When a neutral Cu-on-Ca antisite in Ca2Cu3NiAs4 [P-4m2] (30-atom cell, from the pure elements) is calculated with DFT (PBEsol), the formation energy is 3.7 eV.
We ran DFT (r2SCAN) on a neutral missing Al atom (V_Al) in trititanium aluminide [I4/mmm] (36-atom cell, Ti-rich) and found that its formation energy is 2.5 eV.
We ran SCAN+rVV10 on a neutral V vacancy (site 1 of 2) in V2WMoTe8 [P3m1] (48-atom cell, from the pure elements) (remark: doubtful: it includes the strain energy of another functional's geometry) and found that its formation energy is 2.7 eV.
When a neutral missing Au atom (V_Au) (site 3 of 3) in Sr2Au4AgZn3 [P-4m2] (30-atom cell, from the pure elements) is calculated with DFT (r2SCAN), the formation energy is 1.0 eV.
We ran TM on a neutral Ga vacancy (site 5 of 8) in a sheet of Ga4Te2SeS (32-atom cell, from the pure elements) (remark: doubtful: it includes the strain energy of another functional's geometry) and found that its formation energy is 2.3 eV.
We ran mBEEF on a neutral missing Ge atom (V_Ge) in Si4GeSn3 [Amm2] (32-atom cell, from the pure elements) (remark: doubtful: it includes the strain energy of another functional's geometry) and found that its formation energy is 1.9 eV.
When the neutral Ga self-interstitial (Ga_i) in Hf2In4Ga [P4/mbm] (28-atom cell, from the pure elements) is calculated with DFT (r2SCAN), the formation energy is 0.7 eV.
When the neutral O self-interstitial (O_i) in calcium metatantalate [C2/m] (36-atom cell, from the pure elements) is calculated with DFT (r2SCAN), the formation energy is 0.9 eV.
We ran MACE-MPA-0 (machine-learned potential) on a neutral missing Te atom (V_Te) (site 3 of 5) in HfPd4Te5Se5 [P3m1] (45-atom cell, from the pure elements) (remark: doubtful: it includes the strain energy of another functional's geometry) and found that its formation energy is 0.6 eV.
When the neutral Bi self-interstitial (Bi_i) in Ba4BiSe2 [I41/amd] (28-atom cell, from the pure elements) is calculated with DFT (PBEsol), the formation energy is -1.1 eV.
When a neutral missing Mo atom (V_Mo) in WMoGe2Si2 [Amm2] (36-atom cell, from the pure elements) is calculated with rev-vdW-DF2 (remark: doubtful: it includes the strain energy of another functional's geometry), the formation energy is 2.3 eV.
We ran DFT (r2SCAN) on a neutral C interstitial in Y5C [R-3m] (24-atom cell, Y-rich) and found that its formation energy is 0.2 eV.
We ran PET-OMat-S (machine-learned potential) on a neutral missing Mn atom (V_Mn) (site 1 of 2) in NbMn2 Laves phase (36-atom cell, Nb-rich) and found that its formation energy is 2.1 eV.
We ran DFT (r2SCAN) on neutral O at an interstitial site (O_i) in Rb2HgC4N4 [I41/amd] (44-atom cell, from the pure elements) and found that its formation energy is 2.6 eV.
When neutral antisite Zr on the Ta sublattice (Zr_Ta) (site 1 of 3) in ZrTaC2 [P3m1] (36-atom cell, from the pure elements) is calculated with r2SCAN+SOC, the formation energy is -0.7 eV.
When a neutral missing Hf atom (V_Hf) (site 1 of 2) in Hf3ZrNb2N6 [P-6m2] (48-atom cell, from the pure elements) is calculated with DFT (r2SCAN), the formation energy is 2.3 eV.
We ran DFT (r2SCAN) on a neutral missing Sr atom (V_Sr) in Sr2Rh4Sn3Bi [P-4m2] (30-atom cell, from the pure elements) and found that its formation energy is 3.5 eV.
We ran DFT (PBEsol) on a neutral Rh vacancy in Mg3RhAg2 [P-3m1] (48-atom cell, from the pure elements) and found that its formation energy is 1.0 eV.
We ran hybrid DFT (HSE06) on a neutral missing Ni atom (V_Ni) (4-fold site) in TiCoNi2Si2 [P21/m] (24-atom cell, from the pure elements) (remark: doubtful: it includes the strain energy of another functional's geometry) and found that its formation energy is 1.8 eV.
When the neutral Ag self-interstitial (Ag_i) in Sc2FeAg [P4/mmm] (32-atom cell, from the pure elements) is calculated with hybrid DFT (HSE06) (remark: doubtful: it includes the strain energy of another functional's geometry), the formation energy is 3.0 eV.
When neutral antisite Co on the Al sublattice (Co_Al) in TiCoNi2Al4 [P4/mmm] (32-atom cell, from the pure elements) is calculated with hybrid DFT (HSE06) (remark: doubtful: it includes the strain energy of another functional's geometry), the formation energy is 1.4 eV.
When neutral antisite Se on the Na sublattice (Se_Na) (site 2 of 2) in Na2BeGeSe4 [I-4] (32-atom cell, from the pure elements) is calculated with TM (remark: doubtful: it includes the strain energy of another functional's geometry), the formation energy is 3.8 eV.
When a neutral missing Ni atom (V_Ni) (site 3 of 4) in Ni9Sn2Sb [I4/mmm] (48-atom cell, from the pure elements) is calculated with DFT (r2SCAN), the formation energy is 0.4 eV.
When a neutral missing Sc atom (V_Sc) (site 1 of 3) in YSc5S6 [C2/m] (36-atom cell, from the pure elements) is calculated with r2SCAN+rVV10, the formation energy is 1.1 eV.
When a neutral missing Ge atom (V_Ge) in CuGeAsTe [R3m] (28-atom cell, from the pure elements) is calculated with DFT (PBEsol), the formation energy is 1.0 eV.
We ran hybrid DFT (HSE06) on a neutral missing Ba atom (V_Ba) (site 1 of 2) in Ba3TaSn2O9 [P4/mmm] (30-atom cell, from the pure elements) (remark: doubtful: it includes the strain energy of another functional's geometry) and found that its formation energy is 2.9 eV.
We ran r2SCAN+rVV10 on a neutral missing Sb atom (V_Sb) in Na3Mn2SbO6 [C2/m] (48-atom cell, from the pure elements) and found that its formation energy is 2.4 eV.
We ran hybrid DFT (HSE06) on neutral antisite Ni on the Pd sublattice (Ni_Pd) in PdNi2S4 [I41/amd] (28-atom cell, from the pure elements) (remark: doubtful: it includes the strain energy of another functional's geometry) and found that its formation energy is 0.0 eV.
We ran TM on a neutral missing Na atom (V_Na) (site 3 of 4) in Na4MgSi2Se6 [C2] (26-atom cell, from the pure elements) (remark: doubtful: it includes the strain energy of another functional's geometry) and found that its formation energy is 2.9 eV.
We ran DFT (PBEsol) on neutral antisite Pd on the Au sublattice (Pd_Au) (next to 5 Au and 5 Zr) in Zr2PdAu3 [P4mm] (24-atom cell, from the pure elements) and found that its formation energy is -0.4 eV.
When a neutral Bi interstitial in AgBiW2O8 [C2/m] (24-atom cell, from the pure elements) is calculated with DFT (PBEsol), the formation energy is 2.9 eV.
When neutral O at an interstitial site (O_i) in CrAu12In3 [P4/mmm] (32-atom cell, from the pure elements) is calculated with DFT (r2SCAN), the formation energy is 0.1 eV.